Calculated properties

Formula  Case  Method  Result
alpha-aluminum oxide  Zn<sub>Al</sub>–Si<sub>Al</sub> center, charge +1, spin 1/2, about C1 symmetry, nucleus: Al with 6 O at 1.85 to 1.97 Å, 1.86 Å from the atom with the most spin  HSE06  ²⁷Al C<sub>Q</sub> 2.96 MHz; nuclear quadrupole coupling asymmetry η 0.51; N↑ − N↓ in the atom's Voronoi cell -0.003 electrons; s-projected spin magnetization within the atom's PAW sphere -0.001 electrons; integrated p spin density inside the atomic PAW sphere -0.001 electrons; N<sub>d</sub>↑ − N<sub>d</sub>↓ in the atom's PAW sphere -0.001 electrons
wurtzite aluminum nitride  V<sub>Al</sub>–Ga<sub>Al</sub> center, charge -1, spin 1, about C1 symmetry, nucleus: Al with 4 N at 1.87 to 1.89 Å, 1.87 Å from the atom with the most spin  PBEsol on HSE06 geometries  ²⁷Al C<sub>Q</sub> 3.04 MHz; N↑ − N↓ in the atom's Voronoi cell 0.001 electrons